First-principles data

When IrN2 (P21/c) is calculated with SevenNet-l3i5 (machine-learned potential), the volume is 9.4 Å³ per atom.

We ran r2SCAN+D3(BJ) on Zr₃SiS₈ (P3̄m1, No. 164) and found that its volume is 21.7 Å³ per atom.